Calculated properties

## indium gallium zinc oxide [#160], Mg(In) defect, ordered model, q = -1
DFT (PBEsol) results
smallest eigenvalue of the on-site force-constant matrix of Mg: 5.7 eV/Å²
intermediate principal on-site spring constant k_mid of magnesium: 9.1 eV/Å²
on-site force constant of Mg along the stiffest direction: 9.1 eV/Å²

## diamond (carbon), Mg(C) defect, q = -2
DFT (r2SCAN) results
diagonal element of the isotropic on-site force-constant matrix of Mg: 33.3 eV/Å²

## 4H-silicon carbide, Mg(C) defect, 4H structure, C(k) site, charge state 0, Mg off-site as in an interstitial–vacancy complex
hybrid DFT (HSE06) results
remark: from a small supercell, whose images affect the defect strongly
smallest eigenvalue of the on-site force-constant matrix of Mg: 15.4 eV/Å²
intermediate principal on-site spring constant k_mid of magnesium: 22.3 eV/Å²
on-site force constant of Mg along the stiffest direction: 22.4 eV/Å²

## alpha-gallium nitride, Mg(Ga) defect, q = -1
hybrid DFT (HSE06) results
smallest eigenvalue of the on-site force-constant matrix of Mg: 12.9 eV/Å²
intermediate principal on-site spring constant k_mid of magnesium: 14.3 eV/Å²
on-site force constant of Mg along the stiffest direction: 14.3 eV/Å²

## zinc-blende aluminum arsenide [#216], Mg(Al) defect, q = -1
DFT (r2SCAN) results
diagonal element of the isotropic on-site force-constant matrix of Mg: 7.2 eV/Å²

## zinc-blende Ge0.5Si0.5, Mg(Ge) defect, ordered model, q = -2
DFT (r2SCAN) results
diagonal element of the isotropic on-site force-constant matrix of Mg: 9.0 eV/Å²

## corundum (alumina), Mg(i) defect, q = +2
DFT (PBEsol) results
smallest eigenvalue of the on-site force-constant matrix of Mg: 18.2 eV/Å²
intermediate principal on-site spring constant k_mid of magnesium: 18.2 eV/Å²
on-site force constant of Mg along the stiffest direction: 35.0 eV/Å²